DFT results

## trigonal PbGe14Si in P3m1
hybrid DFT (HSE06) results
density of states within about 0.4 eV of the Fermi level: 0.070 states/eV per atom

## tetragonal Ru4YSi6 in I-42m
WC results
density of states within about 0.4 eV of the Fermi level: 0.376 states/eV per atom

## orthorhombic SnIrHf in Pnma
mBEEF results
density of states within about 0.4 eV of the Fermi level: 0.440 states/eV per atom
energy relative to the P-62m structure: 195.1 meV/atom

## tetragonal Pd4Co in I4/mmm, parallel spin configuration
DFT (r2SCAN) results
density of states within about 0.4 eV of the Fermi level: 1.093 states/eV per atom
spin polarisation near the Fermi level: -40.10 %
largest spin moment on one atom: 2.223 μB